r2SCAN+rVV10 run on 2×1-reconstructed clean Si(001), reaction SiHCl3(g) → SiHCl2* + Cl* (dissociative adsorption; the two halves go to the two atoms of one dimer) at whichever two nearby dimer atoms give the lowest path (bare Si and bare Si), surface cell area 2.36 nm² finished: d(Si–Si) at the TS (bond formed) = 3.04 angstrom, transition-state interatomic distance of the Cl–Si bond made in the reaction = 2.39 angstrom, d(Si–Cl) at the TS (bond cleaved) = 2.16 angstrom, lower bound on the TS imaginary frequency = 88 1/cm